DFT results

We ran HSE06@PBE on the (100) ordered ZnSe0.6Te0.4 surface [Imm2] (4.1 Å film) and found that its calculated energy gap is 3.32 eV.